WC gives CoRhNi4Si6 (space group I4/mmm) (remark: doubtful: it includes the strain energy of another functional's geometry) an E_mix (ref. CoNi2Si3 and RhNi2Si3, both P4/mmm) of 17.21 meV per atom.